[r2SCAN+U+rVV10] CrInCl4 in C2/c: calculated band gap E_g = 1.47 eV
[r2SCAN+rVV10] RbIBrF in R3m: calculated band gap E_g = 2.09 eV
[r2SCAN+U] MoCrF6 in R-3: calculated band gap E_g = 3.07 eV
[DFT-HSE06] GaInZnO4 in R3m: calculated band gap E_g = 3.02 eV; vs experimental value: GaInZnO4 (R-3m): band gap 3.5 eV (single crystal)
[r2SCAN+rVV10] C6H16Cl2N2Pd in Cc: calculated band gap E_g = 2.67 eV
[DFT-HSE06] AuLaCaTe3 in Cmcm: calculated band gap E_g = 1.27 eV
[DFT-HSE06] PbLi2GeTe4 in Cm: calculated band gap E_g = 1.14 eV
[DFT-HSE06] KIn5Br6 in C2/m: calculated band gap E_g = 2.16 eV
[DFT-HSE06] CsAmMo2O8 in Pccm: calculated band gap E_g = 3.35 eV
[DFT-HSE06] Tl2Rb3CsF6 in C2/m: calculated band gap E_g = 5.24 eV
[DFT-HSE06] Cs3La2PuSe6 in C2/m: calculated band gap E_g = 2.35 eV
[DFT-HSE06] Cu3P4S3Br3 in Pnma: calculated band gap E_g = 2.71 eV
[DFT-r2SCAN] GaZn2Cu5 in I4/mmm: calculated band gap E_g = 0.00 eV
[DFT-HSE06] Sb2SiTe4 in R-3m: calculated band gap E_g = 0.39 eV
[DFT-HSE06] CdGa2I6 in R3: calculated band gap E_g = 2.52 eV
[DFT-HSE06] Ba3O2(PO4) in Cm: calculated band gap E_g = 2.41 eV
[DFT-HSE06] Bi2Sr3 in R-3: calculated band gap E_g = 0.00 eV
[r2SCAN+rVV10] ScRbI4 in C2/c: calculated band gap E_g = 2.60 eV
[DFT-HSE06] Sn3In2ZnAu4 in P3m1: calculated band gap E_g = 0.00 eV
[DFT-HSE06] SnCsI2Br perovskite in P4/mmm: calculated band gap E_g = 0.47 eV; vs experimental value: SnCsI2Br (phase not stated): optical gap 1.37 eV (Tauc plot)
[r2SCAN+rVV10] C18H26CuN4O4 in P-1: calculated band gap E_g = 1.81 eV
[DFT-HSE06] MnKP2Se7 in P1: calculated band gap E_g = 0.16 eV
[DFT-HSE06] Sc2Hf3ZrN6 in C2/m: calculated band gap E_g = 0.00 eV
[DFT-r2SCAN] Zn7Au4Ca3 in C2/m: calculated band gap E_g = 0.00 eV
[DFT-r2SCAN] Rh3MgLa2Si4 in P-4m2: calculated band gap E_g = 0.00 eV
[DFT-HSE06] ordered AlSb0.25As0.75 in P-43m: calculated band gap E_g = 1.36 eV
[DFT-HSE06] CoMgSi2O6 in Pbca: calculated band gap E_g = 4.91 eV
[DFT-r2SCAN] Rh2Y3Si3 in Cmcm: calculated band gap E_g = 0.00 eV
[DFT-HSE06] Ra3TcO6 in C2/m: calculated band gap E_g = 1.32 eV
[DFT-r2SCAN] Fe7Ge in I4/mmm: calculated band gap E_g = 0.00 eV
[DFT-HSE06] AlNiCu2S4 in C2: calculated band gap E_g = 0.25 eV
[DFT-HSE06] 8H hexagonal perovskite TaCrBa2O6: calculated band gap E_g = 3.87 eV